Simulation summary

formula & space group & case & functional & result \\
\hline
tetragonal C$_{3}$Ge$_{2}$HfSi$_{4}$ & I$\bar{4}$m2 & ε = -3% along [001], all other strain components zero & TPSS & N(E) within ~0.2 eV of E$_{F}$ 0.274 states/eV per atom \\
trigonal CoIr$_{2}$Ru$_{3}$ & P$\bar{3}$m1 & -0.75% [0001] uniaxial strain & PBEsol & N(E) within ~0.2 eV of E$_{F}$ 1.058 states/eV per atom; spin polarization around the Fermi energy -6.39 %; highest spin magnetic moment among all atomic sites 1.226 μB; elastic strain energy 1.445 meV atom⁻¹; σ$_{uniaxial}$ (tensile > 0) -4.555 GPa \\